DFT results

[r2SCAN+rVV10] cubic AgGa3 (Pm-3m, no. 221), (221) face: work function = 4.4 eV
[DFT-r2SCAN] cubic MgCu3 (Pm-3m, no. 221), (111) face: work function = 4.3 eV
[r2SCAN+rVV10] cubic Sc2Hg2O (Fd-3m, no. 227), (211) face: work function = 3.3 eV
[r2SCAN+rVV10] orthorhombic Ag3SnGe3SiP6 (I222, no. 23), (001) face: work function = 4.7 eV
[DFT (LDA)] Pd2Zn (I4/mmm), (110) surface: work function = 5.3 eV
[DFT-r2SCAN] cubic Co3Ni (Pm-3m, no. 221), (221) face: work function = 4.6 eV
[DFT-r2SCAN] alpha-Zr5Si4, (110) face: work function = 3.4 eV
[DFT-r2SCAN] tetragonal CoNi2Ga7 (I4/mmm, no. 139), (110) face, nonmagnetic calculation: work function = 4.3 eV